Calculated properties

OSY(110) slab (Cmce), 7.7 Å film by LDA → calculated bandgap energy 1.92 eV
Al3Au2NiSc2Zr(010) slab (Amm2), 18.7 Å film by r2SCAN+rVV10 → calculated bandgap energy 0.00 eV